TiSi (space group Pnma), interstitial I, most stable site, I takes a site of Si and pushes that atom out, I next to 7 Ti and 4 Si, host Si displaced off the lattice sites; DFT-r2SCAN; Bader charge of I: -0.98 e; Bader volume of I: 23.8 Å³
hydroxylated wurtzite ZnO(0001), with 5.6 bridging OH per nm², I atom (in I3Sn; bonded to Sn, and to Zn of the surface; one of 2 alike) of the adsorbed product of the step O-H* + SnI4 → O-SnI3* + HI, coverage 0.92 per nm²; r2SCAN on r2SCAN+rVV10 geometries (remark: the slab has an unscreened polarization field; the product may have lower forms); Bader charge of I (ground state): -0.52 e; Bader charge of I (with the core hole, counting its charge): 0.08 e; adsorbate's gain of Bader electrons with the core hole (which overstates the charge transfer): 0.28; range of the initial-state I 3d5/2 shifts over the like atoms (highest less lowest): 0.12 eV
orthorhombic titanium disilicide (space group Cmcm), I_i defect, lowest-energy site, I kicks out Si and occupies its site, I coordinated by 6 Ti and 9 Si, host Si displaced off-lattice; DFT-r2SCAN; Bader charge of I: -0.72 e; Bader volume of I: 23.7 Å³